DFT results

CdAu4K2S4 [Ibam] by GGA-PBE (remark: doubtful) => conduction-band effective mass 0.58 m_e